Calculated properties

Calculations on YInO3 (R-3) with r2SCAN yield a shear modulus of elasticity of 62 GPa and a Young's modulus of 165 GPa.
Calculations on MgHf3N4 (Pm-3m) with r2SCAN+rVV10 yield a shear modulus of elasticity of 195 GPa and a Young's modulus of 469 GPa.
With r2SCAN, we obtain for CuGe12Si16As3 (P1) a shear modulus of elasticity of 59 GPa and a Young's modulus of 143 GPa.
Calculations on AgSn11O24 (P2/m) with r2SCAN yield a shear modulus of elasticity of 87 GPa and a Young's modulus of 227 GPa.